Calculated properties

A Ni substitutional on Ga in beta-gallium oxide (charge -1, spin 1, on the Ga site with 6 O at a mean 2.00 Å, about Cs symmetry) was studied in PBEsol on HSE06 geometries, where its summed spin population Σρ(Ga) equals 0.03 electrons, its summed spin population Σρ(Ni) equals 1.57 electrons and its summed spin population Σρ(O) equals 0.40 electrons.
A gallium–nitrogen divacancy in hexagonal gallium nitride (spin-3/2 center with charge +3, near-Cs symmetry) was studied in PBEsol on HSE06 geometries (remark: a state with opposed spins is lower; the ground state is unsure), where its summed spin population Σρ(Ga) equals 0.02 electrons and its summed spin population Σρ(N) equals 2.98 electrons.
A Rh substitutional on Ga in monoclinic InGaZnO4 (IGZO) (space group #10) (Ga/Zn order: rows, defect charge: +1, electron spin S: 1/2, approx. point group: Cs) was studied in DD-PBE0 on HSE06 geometries, where its summed spin population Σρ(Ga) equals 0.02 electrons, its summed spin population Σρ(In) equals 0.00 electrons, its summed spin population Σρ(O) equals 0.32 electrons, its summed spin population Σρ(Rh) equals 0.65 electrons and its summed spin population Σρ(Zn) equals 0.01 electrons.